{"compound": "Cu2MoO5 (copper molybdenum oxide)", "space_group": "No. 12", "method": "r²SCAN+U", "bulk modulus [GPa]": 64}
{"compound": "Cd3ReO6 (cadmium rhenium oxide)", "space_group": "No. 14", "method": "r2SCAN meta-GGA", "bulk modulus [GPa]": 141}
{"compound": "VFe14Ge (vanadium iron germanide)", "space_group": "No. 221", "method": "r2SCAN meta-GGA", "bulk modulus [GPa]": 163}
{"compound": "Cs3YTe3 (cesium yttrium telluride)", "space_group": "No. 12", "method": "r2SCAN meta-GGA", "bulk modulus [GPa]": 12}
{"compound": "stannite Cu2HgSnSe4", "space_group": "I-42m", "method": "r2SCAN meta-GGA", "bulk modulus [GPa]": 60}
{"compound": "HfPtSi (hafnium platinum silicide)", "space_group": "No. 216", "method": "r2SCAN meta-GGA", "bulk modulus [GPa]": 174}
{"compound": "MgV3O6 (magnesium vanadium oxide)", "space_group": "No. 12", "method": "r2SCAN meta-GGA", "bulk modulus [GPa]": 189}
{"compound": "Mg4Cd2N (magnesium cadmium nitride)", "space_group": "No. 141", "method": "r2SCAN meta-GGA", "bulk modulus [GPa]": 64}